Simulation summary

Formula  System  Method  Remark  Result
double-layer α-In₂Se₃ with an AcBbA lower layer (4-fold side up) and a BcCaB upper layer (4-fold side down)  P⊥ = 2 GPa, sites bottom → top, anions uppercase  LDA  not checked against measurements; a layer's own planes slip at some shifts, so it may keep its form only by symmetry  VBM energy with the top-side vacuum level set to zero -6.519 eV; vacuum-aligned CBM (top-side vacuum reference) -6.024 eV
a 4-layer stack of MoS2 in AbA CaC AcA CbC stacking  sites lettered from the bottom, anions in capitals  rev-vdW-DF2 with spin-orbit coupling  not checked against measurements  E_VBM(Γ) − E_vac (top side) -5.604 eV; share of the VBM partial charge density in layer 1 from the bottom 12 %; share of the VBM partial charge density in layer 2 from the bottom 38 %; share of the VBM partial charge density in layer 3 from the bottom 38 %; share of the VBM partial charge density in layer 4 from the bottom 12 %; E_CBM at wave vector 0.53 × ΓK w.r.t. the vacuum above the top surface -4.626 eV
ML NbOBr₂ (structure type: NbOI₂)  biaxial strain: +2%, starting geometry for relaxation: polar  LDA  not checked against measurements  VBM energy with the top-side vacuum level set to zero -5.773 eV; vacuum-aligned CBM (top-side vacuum reference) -5.015 eV
ML GeSe (structure type: SnS)  biaxial strain: +1%, starting geometry for relaxation: polar  r²SCAN+rVV10  not checked against measurements  valence band maximum relative to the vacuum above (at 0.76 of the way from Γ to X) -5.091 eV; E_CBM at wave vector 0.76 × ΓY w.r.t. the vacuum above the top surface -3.354 eV
3-layer stack of BN in Ab Ba Ab stacking  stacking written from the bottom layer up, anion sites capitalized  LDA  not checked against measurements  VBM energy with the top-side vacuum level set to zero -6.117 eV; vacuum-aligned CBM (top-side vacuum reference) -1.952 eV
an antiparallel bilayer of WSe2 in AbA BaB stacking  sites lettered from the bottom, anions in capitals  rev-vdW-DF2  not checked against measurements  VBM energy with the top-side vacuum level set to zero -5.237 eV; vacuum-aligned CBM (top-side vacuum reference) -3.915 eV
antiparallel bilayer of InSe in AbbA CbbC stacking  stacking written from the bottom layer up, anion sites capitalized  optB86b-vdW  not checked against measurements  VBM energy with the top-side vacuum level set to zero -5.795 eV; vacuum-aligned CBM (top-side vacuum reference) -4.795 eV
1L-MoS₂/1L-WS₂/1L-MoS₂ (AbA BaB AbA)  stacking sequence read from the bottom up, capital letters denote anions, lattice-matched by strain  LDA  not checked against measurements  VBM energy with the top-side vacuum level set to zero -5.452 eV; vacuum-aligned CBM (top-side vacuum reference) -4.477 eV
3-monolayer-thick MoSe₂ film stacked as AbA CaC AbA  stacking written from the bottom layer up, anion sites capitalized  HSE06 on r²SCAN+rVV10 geometries  not checked against measurements  E_VBM(Γ) − E_vac (top side) -5.506 eV; share of the VBM partial charge density in layer 1 from the bottom 22 %; share of the VBM partial charge density in layer 2 from the bottom 57 %; share of the VBM partial charge density in layer 3 from the bottom 22 %; E_CBM at wave vector 0.56 × ΓK w.r.t. the vacuum above the top surface -3.879 eV; layer-resolved CBM weight (layer 1, numbered bottom to top) 23 %
5-layer stack of WS2 in AbA BcB CaC AcA CbC stacking  stacking written from the bottom layer up, anion sites capitalized  HSE06 on r²SCAN+rVV10 geometries  not checked against measurements  E_VBM(Γ) − E_vac (top side) -5.588 eV; share of the VBM partial charge density in layer 1 from the bottom 3 %; share of the VBM partial charge density in layer 2 from the bottom 18 %; share of the VBM partial charge density in layer 3 from the bottom 37 %; share of the VBM partial charge density in layer 4 from the bottom 32 %; share of the VBM partial charge density in layer 5 from the bottom 10 %
bilayer of WSSe (S-W-Se from the bottom) on MoSSe (Se-Mo-S from the bottom) in AbA BaB stacking  stacking sequence read from the bottom up, capital letters denote anions, lattice-matched by strain  rev-vdW-DF2 with spin-orbit coupling  not checked against measurements  E_VBM(Γ) − E_vac (top side) -4.812 eV; share of the VBM partial charge density in layer 1 from the bottom 44 %; share of the VBM partial charge density in layer 2 from the bottom 56 %; E_CBM at wave vector 0.52 × ΓK w.r.t. the vacuum above the top surface -3.856 eV; layer-resolved CBM weight (layer 1, numbered bottom to top) 71 %; layer-resolved CBM weight (layer 2, numbered bottom to top) 29 %
stack of two identically oriented SnS₂ monolayers in the AbC BcA arrangement  stacking written from the bottom layer up, anion sites capitalized  rev-vdW-DF2  not checked against measurements  VBM energy with the top-side vacuum level set to zero -6.908 eV; vacuum-aligned CBM (top-side vacuum reference) -5.666 eV